Simulation summary

- Co₄Se₅S₃ in R3: r2SCAN DOS near E_F (about ±0.4 eV) 0.747 states/eV per atom
- WMo₂S₅Te in Cm: HSE12s calculated bandgap energy 1.28 eV
- AuIn2 in Fm-3m, Y substituting for In, 1 in 16: r2SCAN lattice parameter a 6.596 angstrom, ⟨d⟩ from the doped site to its 4 NNs 2.880 angstrom, change in cell volume per atom 1.008 %
- (110)-oriented Ta₄Rh₅In surface in P4/mmm, t_film = 8.1 Å: HSE12s WF 4.48 eV
- Fe₆GaSi in P4/mmm: PET-OMat-S (machine-learned potential) G_H 64.82 GPa, VRH Young's modulus 170.3 GPa, elastic stiffness c11 291.0 GPa, elastic stiffness c12 28.58 GPa, elastic stiffness c13 139.1 GPa, elastic stiffness c33 176.1 GPa
- Hf₃ZrNb₂N₆ in P-6m2, neutral missing Hf atom (site 2 of 2), 48-atom cell, chemical potentials of the pure elements: HSE06 (remark: doubtful: it includes the strain energy of another functional's geometry) formation energy E_f 3.48 eV
- (100)-oriented Sr₂IrNiO₆ surface in I4/m, t_film = 10.9 Å: r2SCAN (remark: doubtful) surface energy γ 1.52 J m-2
- Hf₅ZrC₃N₃ in P3m1, neutral missing N atom (site 1 of 3), 36-atom supercell: EV93 DOS near E_F (about ±0.4 eV) 0.234 states/eV per atom
- La₃Ru₂Sn₇ in P2/m, Sb atom occupying a Sn lattice site (site 3 of 4), sublattice concentration 1/14: r²SCAN+SOC DOS near E_F (about ±0.4 eV) 0.568 states/eV per atom
- Cu3VSeS3 in R3m: AM05 average volume per atom 19.6 Å^3/atom
- TaAlSi in P3212, (0001) surface, 6.7 Å film: rev-vdW-DF2 (remark: doubtful: it includes the strain energy of another functional's geometry) surface energy γ 2.25 J m-2
- CrS₂ in R3m, ultrathin sheet, 2 layers thick: HISS calculated direct band gap 1.089 eV, harmonic mean of the directional hole effective masses 0.507 m0
- (10-10)-oriented MgPtSn surface in P-62m, t_film = 10.7 Å: PBEsol WF 4.47 eV
- BaLaNiRuO6 in I-4, Cr substituting for Ru, 1 in 4: PBEsol (remark: doubtful: the moment doesn't fit the electron count, so bands are partly filled on this k-mesh) DOS near E_F (about ±0.4 eV) 0.372 states/eV per atom, spin polarization near the Fermi level 27.17 %, net spin magnetic moment per cell 17.73 μB, largest local spin magnetic moment μ_spin 1.578 μB
- (010)-oriented Y₂Se₃ surface in C2/c, t_film = 6.0 Å: r2SCAN E_vac − E_VBM 5.46 eV
- MgPb₃S₂SeTe in I4mm: HSE06 calculated bandgap energy 1.17 eV
- In₂Ga₈P₅Sb₅ in Cm, Sn atom occupying an In lattice site (next to 2 P and 2 Sb), sublattice concentration 1/4: HSE06 calculated E_gap (HOMO-LUMO) 0.000 eV
- gamma-TiAl in P4/mmm, In atom occupying an Al lattice site, sublattice concentration 1/16: LDA (remark: doubtful: it includes the strain energy of another functional's geometry) ΔE_sub 0.43 eV
- Cs₂Pt₃S₄ in Fmmm, neutral missing S atom, 36-atom supercell: HSE06 mean outward relaxation of the nearest neighbours around the defect 0.003 angstrom, maximum displacement of a host atom from its unrelaxed position 0.266 angstrom
- LaRuFeP₂ in I-4m2: HSE06 (remark: doubtful: it includes the strain energy of another functional's geometry) formation enthalpy -0.87 eV/atom
- Fe2Co2PtNi3 in Pmm2: r²SCAN+rVV10 DOS near E_F (about ±0.4 eV) 0.602 states/eV per atom, spin polarization near the Fermi level -56.44 %, largest local spin magnetic moment μ_spin 3.250 μB
- SrPtWO₆ in P312: PBEsol (remark: doubtful) average electron effective mass 2.49 m0
- (100)-oriented CaNiAsN surface in P4/nmm, t_film = 5.5 Å: PBEsol+DMFT calculated bandgap energy 0.00 eV
- LaNi4Cu in F-43m, Co substituting for Cu, 1 in 4: rMS-RPBEl DOS near E_F (about ±0.4 eV) 0.952 states/eV per atom, spin polarization near the Fermi level -32.23 %, net spin magnetic moment per cell 7.15 μB, largest local spin magnetic moment μ_spin 1.917 μB
- (010)-oriented Mn₂Ag₂AlS₆ surface in C2/m, t_film = 10.1 Å: HSEsol (remark: doubtful: it includes the strain energy of another functional's geometry) surface energy γ 0.37 J m-2
- Ba₇SrGe₄As₈ in P1: PET-OMAD-S (machine-learned potential) average volume per atom 30.2 Å^3/atom
- ZrCu₂Sn in P6₃/mmc, Hf atom occupying a Zr lattice site, sublattice concentration 1/8: PBEsol ΔE_sub 0.32 eV
- SnSi₆Ge₇ in Cm, C atom occupying a Ge lattice site (site 7 of 7), sublattice concentration 1/21: r2SCAN ΔE_sub 1.43 eV
- Mg₂HfZrRh₄ in P4/mmm, neutral missing Rh atom, 32-atom supercell: r2SCAN mean outward relaxation of the nearest neighbours around the defect -0.036 angstrom, maximum displacement of a host atom from its unrelaxed position 0.060 angstrom
- ZrTaCo₄ in F-43m: PBEsol lattice parameter a 6.722 angstrom, mass per unit volume 11.11 g/cc, average nearest-neighbor distance 2.510 angstrom, Co–neighbour distance averaged over the 6 closest atoms 2.376 angstrom
- Pd₇Ni in Fm-3m, neutral missing Pd atom (next to 12 Pd), in the nickel-rich limit, using a cell of 32 atoms: MACE-MPA-0 (machine-learned potential) formation energy E_f 1.26 eV
- Cd₂OS in P3m1, neutral missing O atom, 36-atom supercell: MGGAC calculated largest gap near E_F 1.172 eV, calculated E_gap (HOMO-LUMO) 1.172 eV